DFT results

Compound; Space group; System; Method; Calculated minimum direct band gap [eV]; Reciprocal of the direction-averaged inverse hole effective mass [m_0]; Strain-induced change in total energy [meV atom⁻¹]; Direction-averaged in-plane stress σip (positive for tension) [GPa]
triclinic HfZr2S5Te; #1; +2% (001) biaxial strain; HSE06+D3; 1.969; 0.834; 8.621; 2.668